DFT results

Formula, Case, Theory, Remark, Effective coordination number of W, Largest displacement of W from its ideal site [Å], Mean bond length of Zn [Å], Shortest bond of Zn [Å], Effective coordination number of Zn, Largest displacement of Zn from its ideal site [Å]
rutile-phase TiO2 containing 1 Zn and 1 W in place of Ti atoms per 8 formula units, "lowest-energy configuration found, relaxed to zero stress, space group Cm", r2SCAN+rVV10, not checked against measurements; functionals give different space groups, 5.7, 0.15, 2.063, 2.004, 5.8, 0.07